* non-crystalline In–Ga–Zn oxide with [In]:[Ga]:[Zn] = 1:4:1, In atom (bonded to 6 O at 2.12 to 2.24 Å), defect-free, melt-quenched sample 8: r²SCAN (remark: such values missed their lab check, which had only other elements; a learned potential made the glass) ¹¹⁵In C_Q -58 MHz, quadrupolar asymmetry parameter η<sub>Q</sub> 0.38
* O-covered Au(111) at a coverage of 3.4 O atoms/nm², starting from the clean surface, reaction O(g) → O(surface), surface area of 0.87 nm² per cell: RPBE//r2SCAN+rVV10 (remark: r2SCAN+rVV10 missed its lab check; a rebuilt layer, which a real surface needn't reach) mean ΔE<sub>rxn</sub> from zero up to this coverage -2.64 eV
* monoclinic (P21/c) Hf0.5Zr0.5O2 with Sr on 3.12% of the cation sites and W on 3.12% of the cation sites, stress-free, one quasi-random Hf15Zr15SrWO64 cell: r2SCAN+rVV10 mean BEC of Sr 2.61 e, mean BEC of Hf 5.21 e, mean BEC of Zr 5.27 e, mean BEC of W 6.78 e, mean BEC of O -2.60 e
* bixbyite In<sub>2</sub>O<sub>3</sub> in Ia-3, Co at the In position, charge -1, spin 3/2, on the In site with 6 O at a mean 2.19 Å, about C2 symmetry, nucleus: In with 6 O at 2.16 to 2.21 Å, 3.78 Å from the atom with the most spin, mean of 2 alike: r2SCAN on HSE06 geometries (remark: rough, as it's sensitive to the k-mesh; the isotropic part lacks core polarization) ¹¹⁵In isotropic hyperfine constant 10.9 MHz, ¹¹⁵In dipolar hyperfine coupling T (A∥ = A<sub>iso</sub> + 2T) 0.61 MHz
* a 4-atom Re cluster on hydroxylated α-Al2O3(0001), with 15.3 bridging OH per nm², lowest form found, unreacted with the surface: HSE06+D3(BJ)//r2SCAN+rVV10 (remark: the same calculation in r2SCAN+rVV10 missed its lab check; the flat form isn't level) cluster binding energy per atom vs. separated adatoms on the surface (positive = bound) 2.41 eV, mean adsorption energy per atom relative to free atoms (positive = exothermic) 3.23 eV, E_2 + E_2 − E<sub>N</sub> (adsorbed clusters, N the total number of atoms) 4.61 eV
* adsorbate-free β-Si<sub>3</sub>N<sub>4</sub>(10-10), C atom (in C6H6N; bonded to H and 2 C, and to Si of the surface) of reacted aniline (split into C6H6N (on Si) and H (on N)), surface coverage 0.76 nm⁻²: r2SCAN on r2SCAN+rVV10 geometries (remark: other products may be lower; less sure, as electrons probably drifted into a level that the hole pulls down) Q<sub>Bader</sub> of C (final state, incl. core-hole charge) -1.39 e, gain in QTAIM electron population of the adsorbate due to the core hole (exaggerates the charge transfer) 0.27
* B at the Σ3 (110) twist grain boundary in bcc W, 1.17 solute atoms per nm²: r²SCAN (remark: this method missed its lab check) min. E<sub>seg</sub>, E(most stable segregation site) − E(most stable site in bulk W) -1.66 eV
* adsorbate-free Ir(111), Al atom (bonded to H and 2 C) of intact adsorbed AlHMe2, surface coverage 0.98 nm⁻²: PBEsol ΔSCF on r2SCAN+rVV10 geometries (remark: not checked against measurements; at best metastable, as a reacted form is lower; a charge-transfer final state, so the main line may lie higher) core-level Al 2p3/2 binding-energy shift (relative to Al bonded to H and 2 C in gaseous AlHMe2, after adding the adsorbate-free surface's work function) -0.97 eV
* MoN in Pnma, Cl trapped at a vacancy of Mo: r2SCAN+rVV10 on rescaled r2SCAN geometries (remark: not checked against measurements; the small cell strains the interstitial, raising its energy) log10 of the vacancy-to-host-atom ratio at which half of the chlorine is trapped at 100 °C -29.7, log10 of the vacancy-to-host-atom ratio at which half of the chlorine is trapped at 400 °C -16.7, log10 of the vacancy-to-host-atom ratio at which half of the chlorine is trapped at 800 °C -10.6
* (100) BaTiO<sub>3</sub> surface in P4mm, tetragonal perovskite structure, 15.9 Å slab, relaxed in the 1×1 cell, cut between atomic planes 1.99 Å apart, with Ti and O outermost on one side and Ba and O on the other: r²SCAN (remark: in r2SCAN the structure is unstable, or nearly so, even before it's strained; may depend on the slab's thickness; may be a surface state) IP, Ti/O-terminated side 5.93 eV, IP, Ba/O-terminated side 2.22 eV
* CuAl<sub>2</sub> in I4/mcm, Os at the Al position: optB86b-vdW on r2SCAN geometries (remark: not checked against measurements) solution energy of Os relative to bulk Os and bulk Al 0.84 eV
* SiO<sub>2</sub>/relaxed Si<sub>0.25</sub>Ge<sub>0.75</sub>(001), O atom (bonded to 2 Si at 1.61 to 1.63 Å with an angle of 138°; 3.3 Å from the defect's centre; 1.4 Å into the amorphous SiO2 from the interface) at a Ge dangling bond (backed by two Si and one Ge) (charge 0; spin moment 1 μB; 0.9 Å into the Si0.25Ge0.75 from the interface) in a stack: HSE06 (remark: one small model of the interface; the alloy is an ordered stand-in) IAO partial charge on O in the ground state -0.91 e
* O_i near the SiO<sub>2</sub>/GaN interface, both polar faces of GaN, 0.1 Å into the GaN from interface 1, the Ga face, (0001), of GaN against SiO2, bonded to 2 Si at charge 0, bonded to 2 Ga at charge -2, Fermi level at the VBM of GaN, against O2 molecules: HSE06 (remark: one site in one model; the defect moves or rebonds away from this site; not checked against measurements) formation energy of the defect with charge q = 0 0.19 eV
* ordered Hf<sub>0.5</sub>Zr<sub>0.5</sub>O<sub>2</sub> in Pc, La at the Zr position complexed with W at the Hf position, polar orthorhombic phase, Hf and Zr in alternate (001) planes, charge -3, spin 1, about C1 symmetry, nucleus: O with 1 Hf at 2.06 Å, 1 W at 2.11 Å, 1 Zr at 2.12 Å and 1 La at 2.65 Å, 2.11 Å from the atom with the most spin: DD-PBE0 on HSE06 geometries isotropic part of the ¹⁷O hyperfine tensor 1.54 MHz, uniaxial hyperfine constant b of the oxygen-17 nucleus (A∥ = a + 2b) 2.76 MHz, oxygen-17 quadrupole coupling constant (QCC) -2.45 MHz, local spin population from Voronoi analysis 0.080 electrons
* germanium-doped wurtzite Zn<sub>0.67</sub>Mg<sub>0.33</sub>O (4.17% of the cation sites) with 4.17% compensating cation vacancies, stress-free, Zn<sub>28</sub>Mg<sub>16</sub>Ge<sub>2</sub>O<sub>48</sub> SQS supercell, one configuration: r²SCAN (remark: the same calculation in r2SCAN+rVV10 missed its lab check) high-frequency relative permittivity ε<sub>∞</sub> perpendicular to c 3.55, high-frequency relative permittivity ε<sub>∞</sub> along c 3.61
* the transition state of the gas-phase protolysis W(CH3O)2F4 + CH3OH → W(CH3O)3F3 + HF, singlet path: ωB97X-D3(BJ) incipient H–F bond distance 1.08 angstrom, forming-bond H-F Mayer BO 0.60
* the gas-phase ion-pair formation e⁻ + As(NMe2)2 → As(NMe2)⁻ + NMe2⁺ (rearranged) + e⁻: B2GP-PLYP-D3(BJ)//ωB97X-D3(BJ) (remark: not checked against measurements) thermodynamic threshold energy at 0 K 7.30 eV
* amorphous In-Ga oxide (In:Ga = 1:5), O atom (neighbours Ga at 1.84 Å (which has 5 O), Ga at 1.87 Å (4 O), Ga at 1.97 Å (6 O)), defect-free, quenched sample 8: r²SCAN (remark: not checked against measurements; a learned potential made the glass) O 1s BE shift (initial state only) vs. mean O BE of the defect-free film -0.20 eV
* reactant complex of the gas-phase oxygen transfer NbCp(CO)3 + N2O → NbOCp(CO)3 + N2, multiplicity = 1: ωB97X-D3(BJ) scissile N–O bond distance 1.36 angstrom, MBO(N–O) for the bond broken during the reaction 1.02, d(Nb–O) for the bond formed by the reaction 2.14 angstrom, Mayer bond order (MBO) of the Nb–O bond created during the reaction 0.71
* W diffusion along the coincidence interface of Ru(0001) with bcc Ta(110), CSL-type match of 6:5 surface cells, in-plane rotation 19.5°, Ta strain 0.2% and -1.8%: r²SCAN (remark: this method missed its lab check; an idealized interface; metastable, as the host can rebuild around the defect) vacancy-mediated migration barrier of substitutional W on Ru sites along [2-1-10], as an W–vacancy pair 2.21 eV, vacancy-mediated migration barrier of substitutional W on Ru sites along [01-10], as an W–vacancy pair 2.43 eV
* amorphous Al<sub>2</sub>O<sub>3</sub> capacitor with TiN(001) electrodes and 5.2 excess O atoms per nm², Al atom (bonded to 4 O at 1.70 to 1.79 Å; bonded to the added O; 2.8 Å into the amorphous Al2O3 from the electrode's outer plane) at interstitial O (1.7 Å into the amorphous Al2O3 from the electrode's outer plane) in a stack: LAK ΔSCF on r2SCAN geometries (remark: atoms' shifts narrowly missed their lab check; one small model of the interface; the stack has a lower, rebuilt form; includes a wider rearrangement of the stack; atoms move off their sites; the frozen core made Al's shifts 12% off in test molecules) Al 2p chemical shift relative to the same atom in the absence of the defect -0.87 eV
* bare Al(111), C atom (in C5H7CuO2; bonded to O and 2 C; one of 2 alike) of the adsorbed product of the step Cu(acac)2 → Cu(acac)* + acac*, coverage 0.91 per nm²: r2SCAN+rVV10 (remark: the product may have lower forms) C–O bond length 1.26 angstrom, shortest C–C bond length 1.41 angstrom, upper end of the C–C bond-length range 1.51 angstrom, height above the topmost non-hydrogen atom of the adsorbate-free surface 4.5 angstrom
* gas-phase reaction Al(SiCl3)Cl2 → AlCl2 + SiCl3: a collision-limit estimate on CCSD(T)//PBE0-D3(BJ) (remark: not checked against measurements) upper limit of log10 k∞ (k∞ in s⁻¹) at 200 °C -13.5, upper limit of log10 k∞ (k∞ in s⁻¹) at 300 °C -7.8, upper limit of log10 k∞ (k∞ in s⁻¹) at 400 °C -3.8
* Os in P6<sub>3</sub>/mmc, C bound to a monovacancy, vacancy creation plus C insertion beside 5 Os, CH<sub>4</sub> dissociating to supply C and give off H<sub>2</sub>: r2SCAN+rVV10 on rescaled r2SCAN geometries (remark: not checked against measurements) heat of solution without zero-point correction 6.05 eV, ΔE<sub>sol</sub> (with r2SCAN ZPE correction) 5.49 eV